Ru$_{3}$PtAl$_{4}$ in Pmmm, No. 47 by OFR2 → average DOS within approximately ±0.4 eV of the Fermi level 0.528 states/eV per atom